First-principles data

Q: What does r2SCAN+rVV10 give for a (001)-oriented triclinic ordered GeTe₀.₅Se₀.₅S surface (P1, no. 1) (different surface termination)?
A: The surface energy is 0.52 J/m2.

Task: estimate the PBE result for a (103)-oriented tetragonal Pt₂Be surface (I4/mmm, no. 139).
Answer: surface energy 1.70 J/m2